Task: estimate the r2SCAN (CP2K, on a learned potential's structure) result for Si hopping along O-Si⁴⁺-O at a Si(110)/SiO2 interface, model A (around 8: Si-O-Si 129° and 153°) at -0.1% strain.
Answer: formation energy with the atom's chemical potential taken in crystalline Si 3.65 eV and reaction energy of the hop 2.39 eV